Cu3TiSe4 (P-43m) / r2SCAN / unscreened plasma energy of free electrons 2.16 eV / lowest plasmon 0.86 eV / width of clear window above plasmon 0.00 eV / sunlight absorbed by an opaque piece 74 % / daylight through a 10 nm film 69 % / mean interband ε2 from 800 to 2500 nm 3.2
SrMgNi4 (No. 216) / r2SCAN / unscreened plasma energy of free electrons 3.10 eV / lowest plasmon 8.90 eV / plasmonic quality −ε1/ε2 at 633 nm 0.47 / sunlight absorbed by an opaque piece 38 % / daylight through a 10 nm film 31 % / mean interband ε2 from 800 to 2500 nm 44
Y5Mg4Al4 (No. 87) / r2SCAN / unscreened plasma energy of free electrons 2.20 eV / least unscreened plasma energy over polarisations 2.13 eV / lowest plasmon 12.64 eV / plasmonic quality −ε1/ε2 at 633 nm 0.24 / sunlight absorbed by an opaque piece 40 % / daylight through a 10 nm film 30 %
TbNiGe (No. 62) / r2SCAN / unscreened plasma energy of free electrons 3.48 eV / least unscreened plasma energy over polarisations 3.08 eV / lowest plasmon 15.92 eV / sunlight absorbed by an opaque piece 51 % / daylight through a 10 nm film 33 % / width of hyperbolic range 0.00 eV
Ni5InSb (No. 123) / r2SCAN / unscreened plasma energy of free electrons 3.08 eV / least unscreened plasma energy over polarisations 2.70 eV / lowest plasmon 15.72 eV / plasmonic quality −ε1/ε2 at 633 nm 0.70 / sunlight absorbed by an opaque piece 33 % / daylight through a 10 nm film 30 %
Y3Mg3PdCuGa (No. 174) / r2SCAN / unscreened plasma energy of free electrons 3.61 eV / least unscreened plasma energy over polarisations 2.74 eV / lowest plasmon 12.26 eV / plasmonic quality −ε1/ε2 at 633 nm 0.16 / sunlight absorbed by an opaque piece 37 % / daylight through a 10 nm film 25 %
Ba2MgPd4Sn3 (No. 115) / r2SCAN / unscreened plasma energy of free electrons 3.93 eV / least unscreened plasma energy over polarisations 3.13 eV / lowest plasmon 11.03 eV / plasmonic quality −ε1/ε2 at 633 nm 0.47 / sunlight absorbed by an opaque piece 39 % / daylight through a 10 nm film 42 %
Pd2AuGa2 (No. 127) / r2SCAN / unscreened plasma energy of free electrons 5.67 eV / least unscreened plasma energy over polarisations 5.43 eV / lowest plasmon 12.42 eV / sunlight absorbed by an opaque piece 39 % / daylight through a 10 nm film 24 % / width of hyperbolic range 0.00 eV
Ir3Cu (No. 166) / r2SCAN / unscreened plasma energy of free electrons 7.74 eV / least unscreened plasma energy over polarisations 6.31 eV / plasmonic quality −ε1/ε2 at 633 nm 0.91 / sunlight absorbed by an opaque piece 22 % / daylight through a 10 nm film 14 % / width of hyperbolic range 0.00 eV
Sc2Au2Zn (No. 127) / r2SCAN / unscreened plasma energy of free electrons 4.60 eV / least unscreened plasma energy over polarisations 3.96 eV / lowest plasmon 12.48 eV / plasmonic quality −ε1/ε2 at 633 nm 0.22 / sunlight absorbed by an opaque piece 38 % / daylight through a 10 nm film 29 %
Mg3Ir4Si (No. 139) / r2SCAN / unscreened plasma energy of free electrons 6.93 eV / least unscreened plasma energy over polarisations 6.80 eV / lowest plasmon 19.81 eV / sunlight absorbed by an opaque piece 38 % / daylight through a 10 nm film 30 % / width of hyperbolic range 0.00 eV
Ru2AlP (No. 123) / r2SCAN / unscreened plasma energy of free electrons 5.66 eV / least unscreened plasma energy over polarisations 4.53 eV / lowest plasmon 23.66 eV / sunlight absorbed by an opaque piece 48 % / daylight through a 10 nm film 31 % / width of hyperbolic range 0.00 eV
TiMoGa (No. 139) / r2SCAN / unscreened plasma energy of free electrons 4.72 eV / least unscreened plasma energy over polarisations 4.17 eV / lowest plasmon 18.05 eV / plasmonic quality −ε1/ε2 at 633 nm 0.03 / sunlight absorbed by an opaque piece 39 % / daylight through a 10 nm film 20 %
Zr2Ir3In2 (No. 166) / r2SCAN / unscreened plasma energy of free electrons 3.71 eV / least unscreened plasma energy over polarisations 3.47 eV / lowest plasmon 13.06 eV / sunlight absorbed by an opaque piece 50 % / daylight through a 10 nm film 26 % / width of hyperbolic range 0.00 eV
Sc4Ni2C5 (Pmm2) / r2SCAN / unscreened plasma energy of free electrons 2.79 eV / least unscreened plasma energy over polarisations 1.01 eV / lowest plasmon 11.57 eV / sunlight absorbed by an opaque piece 55 % / daylight through a 10 nm film 29 % / width of hyperbolic range 0.25 eV
TaNbPd (No. 107) / r2SCAN / unscreened plasma energy of free electrons 5.78 eV / least unscreened plasma energy over polarisations 5.29 eV / lowest plasmon 15.34 eV / plasmonic quality −ε1/ε2 at 633 nm 0.18 / sunlight absorbed by an opaque piece 36 % / daylight through a 10 nm film 17 %